Calculated properties

Q: What does GGA-PBEsol give for Co4Mg2As3P (No. 38)?
A: The average distance from As to its 5 nearest neighbors is 2.313 Å.